First-principles data

- Al3InAs3Sb(0 1 0) surface in Cm, 6.3 Å slab: HSE mean distance to the nearest neighbour 2.491 Å, distance between the film's outermost nuclei 4.855 Å, shortest distance between two atoms 2.418 Å
- AlZn4Cu3Y2 in P-4m2, neutral Cu on the Zn site (site 1 of 3), pure-element reservoirs, 40-atom supercell: PET-OMat-S (machine-learned potential) formation energy 0.4 eV